amorphous In-Zn oxide (In:Zn = 1:2), O atom (neighbours Zn at 1.95 Å (which has 4 O), Zn at 2.12 Å (5 O), In at 2.16 Å (5 O), In at 2.17 Å (5 O); 3.87 Å from the defect) at interstitial H (charge -1; as H on metal; nearest metals Zn at 1.6 Å, In at 2.0 Å, Zn at 2.3 Å, Zn at 2.8 Å and In at 3.3 Å)
functional: HSE06 ΔSCF on r2SCAN geometries
remark: not checked against measurements; a learned potential made the glass; usually not the lowest form at this charge; without the cell's charged background, about 0.2 eV higher per unit of positive charge
O 1s core-level shift (CLS) from the mean O binding energy in the pristine film: -0.18 eV

α-cristobalite SiO2(101) surface with 4.9 single silanol groups per nm², O atom (in C2H6InO3; bonded to H and O; accepting 2 H bonds from O, donating an H bond to O) of the adsorbed product of the step O-InMe2* + O3 → O-InMe(CH2-OOOH)* (earlier: InMe3 binds at O-H and loses Me as CH4), coverage 0.61 per nm²
functional: PBEsol ΔSCF on r2SCAN+rVV10 geometries
remark: not checked against measurements; the product may have lower forms
BE(O 1s) − BE(O 1s, O bonded to O in O3 gas): -3.03 eV

amorphous InGaZnO4 with 6.9 OH per nm², O atom (in C6H15O3Si; bonded to C and Si) of the adsorbed product of the step O-H* + Si(OEt)4 → O-Si(OEt)3* + EtOH, coverage 0.86 per nm²
functional: PBEsol ΔSCF on r2SCAN+rVV10 geometries
remark: not checked against measurements; one small patch, and a learned potential made the glass; the surface is metastable, as it has a lower form; the product may have lower forms
O 1s CLS (ref. O bonded to C and Si in Si(OEt)4 gas): -0.80 eV

4H-SiC, oxygen on the carbon site adjacent to a vacancy on the silicon sublattice (O_{C}–V_{Si}), 4H polytype, charge -2, on the Si site with 4 C at 1.88 to 1.89 Å and the C site with 4 Si at 1.88 to 1.90 Å, atom: O with 3 Si at 1.83 Å, part of the defect
functional: HSE06 ΔSCF on r2SCAN geometries
remark: such values missed their lab check
O 1s core-level shift with respect to O_C in the +2 charge state: -1.76 eV

a-InGaZnO (In:Ga:Zn = 4:1:1), O atom (neighbours Ga at 1.88 Å (which has 4 O), In at 2.22 Å (6 O), Zn at 2.28 Å (5 O), In at 2.35 Å (6 O)), defect-free, quenched sample 3
functional: LAK ΔSCF on r2SCAN geometries
remark: not checked against measurements; a learned potential made the glass
O 1s core-level shift (CLS) from the mean O binding energy in the pristine film: 0.02 eV

monoclinic HfO2 (space group P21/c), interstitial Ti, charge +2, atom: O with 1 Ti at 1.93 Å and 3 Hf at 2.16 to 2.25 Å, 1.9 Å from the defect
functional: r2SCAN ΔSCF
remark: such values missed their lab check; the ground state's spin is unsure
O 1s core-level shift relative to the same site in the perfect crystal: 1.05 eV
O 1s XPS chemical shift vs. the mean of all oxygen sites in the defect-free crystal: 0.81 eV
O 1s BE shift due to initial-state effects, relative to the same lattice site in the pristine bulk: 1.18 eV
screening contribution to the O 1s binding-energy shift with respect to the corresponding site in the pristine crystal: -0.13 eV

a-InGaZnO (In:Ga:Zn = 3:1:2), O atom (neighbours Zn at 2.00 Å (which has 4 O), In at 2.15 Å (5 O), In at 2.19 Å (5 O), In at 2.20 Å (6 O)), defect-free, quenched sample 2
functional: r2SCAN ΔSCF
remark: not checked against measurements; a learned potential made the glass
O 1s core-level shift (CLS) from the mean O binding energy in the pristine film: 0.37 eV

(111)-oriented CoSi2 with a bare surface ending in the atomic planes Si, Co, Si, O atom (bonded to H and C, and to Si of the surface) of intact adsorbed EtOH, coverage 0.91 per nm²
functional: RPBE ΔSCF on r2SCAN+rVV10 geometries
remark: not checked against measurements
core-level O 1s binding-energy shift (relative to O bonded to H and C in gaseous EtOH, after adding the adsorbate-free surface's work function): 0.43 eV

amorphous In-Ga-Zn oxide (In:Ga:Zn = 10:1:1), O atom (neighbours In at 2.13 Å (which has 5 O), In at 2.15 Å (6 O), In at 2.19 Å (5 O), Zn at 2.24 Å (4 O)), defect-free, quenched sample 2
functional: r2SCAN ΔSCF
remark: not checked against measurements; a learned potential made the glass
O 1s core-level shift (CLS) from the mean O binding energy in the pristine film: 0.19 eV

wurtzite BeO, fluorine on the oxygen site (F_{O}), charge +1, atom: O with 4 Be at 1.58 to 1.68 Å, 2.7 Å from the defect
functional: r2SCAN ΔSCF
remark: such values missed their lab check
change in oxygen 1s binding energy from its perfect-crystal value: 0.82 eV
initial-state contribution to the O 1s core-level shift relative to the perfect crystal: 0.79 eV
final-state relaxation contribution to the O 1s BE shift from the perfect-lattice value: 0.03 eV

amorphous In2O3, O atom (neighbours In at 2.03 Å (which has 5 O), In at 2.21 Å (5 O), In at 2.29 Å (6 O), In at 2.29 Å (6 O); 2.66 Å from the defect) at an O vacancy holding one H (charge +1; as H on metal; the missing O was bonded to 4 In; nearest metals In at 1.9 Å, In at 2.2 Å, In at 2.3 Å, In at 2.5 Å and In at 3.7 Å)
functional: HSE06 ΔSCF on r2SCAN geometries
remark: not checked against measurements; a learned potential made the glass; without the cell's charged background, about 0.2 eV higher per unit of positive charge
O 1s core-level shift (CLS) from the mean O binding energy in the pristine film: 0.58 eV

SiO2 on (110)-oriented Si0.75Ge0.25 strained to match the silicon lattice, O atom (bonded to 2 Si at 1.60 to 1.61 Å with an angle of 166°; 2.5 Å from the defect's centre; 0.4 Å into the amorphous SiO2 from the interface) at interstitial O (charge 0; 0.3 Å into the Si0.75Ge0.25 from the interface) in a stack
functional: PBEsol ΔSCF on HSE06 geometries
remark: atoms' shifts narrowly missed their lab check; one small model of the interface
O 1s CLS vs. mean BE inside defect-free a-SiO2: -0.80 eV
O 1s ΔBE (initial-state part, ref. mean BE inside a-SiO2 without the defect): 0.03 eV
O 1s final-state shift, referenced to the mean peak position in the interior of the pristine amorphous SiO2: -0.83 eV

Ga2O3 (amorphous), O atom (neighbours Ga at 1.96 Å (which has 5 O), Ga at 1.97 Å (5 O), Ga at 2.01 Å (6 O); 2.62 Å from the defect) at interstitial H (charge -1; as H on metal; nearest metals Ga at 1.5 Å, Ga at 3.0 Å, Ga at 3.1 Å, Ga at 3.1 Å and Ga at 3.2 Å)
functional: LAK ΔSCF on r2SCAN geometries
remark: not checked against measurements; a learned potential made the glass; usually not the lowest form at this charge; without the cell's charged background, about 0.2 eV higher per unit of positive charge
O 1s core-level shift (CLS) from the mean O binding energy in the pristine film: -1.36 eV

a-InGaZnO (In:Ga:Zn = 2:1:3), O atom (neighbours Ga at 1.89 Å (which has 5 O), Zn at 1.96 Å (4 O), Zn at 2.02 Å (4 O)), defect-free, quenched sample 1
functional: r2SCAN ΔSCF
remark: not checked against measurements; a learned potential made the glass
O 1s core-level shift (CLS) from the mean O binding energy in the pristine film: 0.16 eV

a-InGaZnO (In:Ga:Zn = 1:1:4), O atom (of a hydroxyl; neighbours Zn at 2.00 Å (which has 4 O), Zn at 2.03 Å (4 O), Zn at 2.08 Å (6 O); H at 1.002 Å; 1.0 Å from the defect) at interstitial H (charge +1; as a hydroxyl; nearest metals Zn at 2.4 Å, Zn at 2.4 Å, Zn at 2.5 Å, Zn at 2.7 Å and Zn at 2.8 Å)
functional: LAK ΔSCF on r2SCAN geometries
remark: a learned potential made the glass; without the cell's charged background, about 0.2 eV higher per unit of positive charge
O 1s core-level shift (CLS) from the mean O binding energy in the pristine film: 0.98 eV

amorphous Al2O3 on amorphous SiO2, O atom (bonded to 3 Al at 1.79 to 1.84 Å; 2.5 Å from the defect's centre; 5.2 Å into the amorphous Al2O3 from the interface) at an O vacancy (charge -2; 4.4 Å into the amorphous Al2O3 from the interface) in a stack
functional: HSE06 ΔSCF
remark: atoms' shifts narrowly missed their lab check; one small model of the interface; includes a wider rearrangement of the stack
O 1s core-level shift relative to the same atom in the defect-free structure: -1.12 eV

a-ZrO2/a-Al2O3 stack, O atom (bonded to 1 H at 0.96 Å and 3 Zr at 2.21 to 2.40 Å; bonded to the added H; 0.5 Å into the amorphous ZrO2 from the interface) at interstitial H (charge +1; at the interface) in a stack
functional: HSE06 ΔSCF
remark: atoms' shifts narrowly missed their lab check; one small model of the interface
O 1s core-level shift relative to the same atom in the defect-free structure: 2.68 eV

amorphous In-Ga-Zn oxide (In:Ga:Zn = 1:3:6), O atom (of a hydroxyl; neighbours Ga at 1.91 Å (which has 5 O), In at 2.23 Å (6 O), Zn at 2.24 Å (6 O); H at 0.994 Å; 0.99 Å from the defect) at interstitial H (charge +1; as a hydroxyl; nearest metals Ga at 2.3 Å, Zn at 2.5 Å, In at 2.6 Å, In at 2.9 Å and Ga at 2.9 Å)
functional: LAK ΔSCF on r2SCAN geometries
remark: a learned potential made the glass; without the cell's charged background, about 0.2 eV higher per unit of positive charge
O 1s core-level shift (CLS) from the mean O binding energy in the pristine film: 1.21 eV

a-InGaZnO (In:Ga:Zn = 4:2:3), O atom (neighbours Ga at 1.94 Å (which has 5 O), Zn at 1.96 Å (4 O), In at 2.21 Å (6 O), In at 2.25 Å (5 O); 2.45 Å from the defect) at an O vacancy (charge 0; the missing O was bonded to 3 In and 1 Zn; nearest metals In at 1.9 Å, In at 2.2 Å, Zn at 2.3 Å, In at 2.3 Å and Zn at 3.2 Å)
functional: LAK ΔSCF on r2SCAN geometries
remark: not checked against measurements; a learned potential made the glass; it may ionize in a larger cell
O 1s core-level shift (CLS) from the mean O binding energy in the pristine film: -0.21 eV

orthorhombic Hf0.5Zr0.5O2(100)/amorphous SiO2 stack, O atom (bonded to 1 Si at 1.61 Å and 1 Zr at 2.06 Å with an angle of 122°; 2.5 Å from the defect's centre; 0.5 Å into the amorphous SiO2 from the interface) at an O vacancy (charge -2; 1.8 Å into the orthorhombic Hf0.5Zr0.5O2 from the interface) in a stack
functional: HSE06 ΔSCF
remark: atoms' shifts narrowly missed their lab check; one small model of the interface; the alloy is an ordered stand-in; includes this model's interface dipole
core-level O 1s binding-energy shift (relative to the mean line inside the orthorhombic Hf0.5Zr0.5O2 without the defect): -0.95 eV

amorphous In-Ga-Zn oxide (In:Ga:Zn = 5:1:6), O atom (neighbours Zn at 1.97 Å (which has 4 O), Zn at 2.04 Å (4 O), In at 2.13 Å (4 O), In at 2.27 Å (6 O); 2.62 Å from the defect) at an O vacancy holding one H (charge +1; as H on metal; the missing O was bonded to 1 In, 1 Ga and 1 Zn; nearest metals Ga at 1.8 Å, In at 2.0 Å, Zn at 2.8 Å, In at 3.4 Å and Zn at 3.7 Å)
functional: LAK ΔSCF on r2SCAN geometries
remark: not checked against measurements; a learned potential made the glass; without the cell's charged background, about 0.2 eV higher per unit of positive charge
O 1s core-level shift (CLS) from the mean O binding energy in the pristine film: 0.20 eV

SiO2 on 4H-SiC(11-20), O atom (bonded to 1 C at 1.37 Å and 1 Si at 1.66 Å with an angle of 114°; bonded to the added C; 2.8 Å into the amorphous SiO2 from the interface) at interstitial C (charge +2; 3.9 Å into the amorphous SiO2 from the interface) in a stack
functional: r2SCAN ΔSCF on HSE06 geometries
remark: atoms' shifts narrowly missed their lab check; one small model of the interface; includes a wider rearrangement of the stack; not converged with the cell's size
O 1s core-level shift relative to the same atom in the defect-free structure: 0.74 eV

a-ZrO2/a-SiO2 stack, O atom (bonded to 2 Si at 1.63 Å with an angle of 130°; 5.9 Å into the amorphous SiO2 from the interface) in a stack
functional: HSE06 ΔSCF
remark: atoms' shifts narrowly missed their lab check; one small model of the interface; includes this model's interface dipole
O 1s CLS vs. mean BE inside a-ZrO2: 2.03 eV

pristine ruthenium (0001) substrate, O atom (in O3Ru; bonded to Ru) of the adsorbed product of the step RuO4 → RuO3* + O*, coverage 0.99 per nm²
functional: PBEsol ΔSCF on r2SCAN+rVV10 geometries
remark: not checked against measurements; the product may have lower forms
ΔEB(O 1s) relative to Ru-bonded O in RuO4 gas with the surface's pre-adsorption work function added: -4.56 eV

amorphous Al2O3 film on bixbyite-phase In2O3(001), O atom (bonded to 2 Al at 1.77 to 1.90 Å and 1 In at 2.11 Å; 1.6 Å from the defect's centre; 0.7 Å into the amorphous Al2O3 from the interface) at an O vacancy (charge +2; 1.2 Å into the amorphous Al2O3 from the interface) in a stack
functional: r2SCAN ΔSCF on HSE06 geometries
remark: atoms' shifts narrowly missed their lab check; one small model of the interface
O 1s core-level shift relative to the same atom in the defect-free structure: 1.30 eV

fully oxygen-covered TiN(111), with the O adatoms extending the N sublattice and a third of them carrying H, O atom (bonded to 3 Ti of the surface) of reacted O3 (split into O (on Ti) and O2 (on Ti)), coverage 1.08 per nm²
functional: PBEsol ΔSCF on r2SCAN+rVV10 geometries
remark: not checked against measurements; an idealized termination; other products may be lower
ΔEB(O 1s) vs. O bonded to O in O3(g), Φ of the adsorbate-free surface added: -7.52 eV

amorphous Ga-Zn oxide (Ga:Zn = 1:5), O atom (neighbours Zn at 1.90 Å (which has 4 O), Zn at 1.94 Å (3 O), Zn at 2.01 Å (4 O), Zn at 2.06 Å (3 O); 2.82 Å from the defect) at an O vacancy (charge 0; the missing O was bonded to 4 Zn; nearest metals Zn at 1.5 Å, Zn at 1.7 Å, Zn at 2.0 Å, Zn at 2.1 Å and Zn at 2.8 Å)
functional: LAK ΔSCF on r2SCAN geometries
remark: not checked against measurements; a learned potential made the glass
O 1s core-level shift (CLS) from the mean O binding energy in the pristine film: -0.26 eV

cubic Y2O3, fluorine on the oxygen site (F_{O}), charge -1, atom: O with 4 Y at 2.21 to 2.30 Å and 1 F at 2.56 Å, 2.6 Å from the defect
functional: PBEsol ΔSCF on r2SCAN geometries
remark: such values missed their lab check
change in oxygen 1s binding energy from its perfect-crystal value: -0.46 eV

SiO2-covered Si(001), O atom (bonded to 2 Si at 1.61 to 1.63 Å with an angle of 144°; 3.9 Å from the defect's centre; 1.8 Å into the amorphous SiO2 from the interface) at a Si dangling bond (backed by three Si, a model of the Pb1 centre) with N in place of the Si (charge 0; 1.2 Å into the Si from the interface) in a stack
functional: HSE06 ΔSCF
remark: atoms' shifts narrowly missed their lab check; one small model of the interface
O 1s CLS vs. mean BE inside defect-free a-SiO2: -0.64 eV

amorphous In-Ga-Zn oxide (In:Ga:Zn = 2:1:1), O atom (of a hydroxyl; neighbours Zn at 2.00 Å (which has 5 O), In at 2.18 Å (6 O), In at 2.25 Å (6 O); H at 1.007 Å; 1.01 Å from the defect) at interstitial H (charge +1; as a hydroxyl; nearest metals Ga at 2.4 Å, In at 2.5 Å, Zn at 2.6 Å, In at 2.6 Å and Zn at 3.0 Å)
functional: r2SCAN ΔSCF
remark: a learned potential made the glass; without the cell's charged background, about 0.2 eV higher per unit of positive charge
O 1s core-level shift (CLS) from the mean O binding energy in the pristine film: 1.41 eV

a-Al2O3/a-In3GaZn2O8 stack, O atom (bonded to 1 H at 0.98 Å, 1 Zn at 1.95 Å and 1 In at 2.16 Å; bonded to the added H; 4.1 Å into the amorphous In3GaZn2O8 from the interface) at an O vacancy with added 2 H (charge +2; 6.0 Å into the amorphous In3GaZn2O8 from the interface) in a stack
functional: HSE06 ΔSCF
remark: atoms' shifts narrowly missed their lab check; one small model of the interface; includes a wider rearrangement of the stack; the passivant doesn't stay bonded at the defect
O 1s core-level shift relative to the same atom in the defect-free structure: 2.36 eV

HfZrO4 (space group Pc), Al on Zr's site next to a vacancy of O, polar orthorhombic phase, Hf and Zr in alternate (001) planes, charge +1, on the O site with 2 Zr at 2.04 to 2.16 Å and 1 Hf at 2.13 Å, atom: O with 1 Al at 1.90 Å, 1 Zr at 2.10 Å and 1 Hf at 2.19 Å, 1.9 Å from the defect
functional: PBEsol ΔSCF on r2SCAN geometries
remark: such values missed their lab check
O 1s core-level shift relative to the same site in the perfect crystal: 0.38 eV
O 1s XPS chemical shift vs. the mean of all oxygen sites in the defect-free crystal: 0.16 eV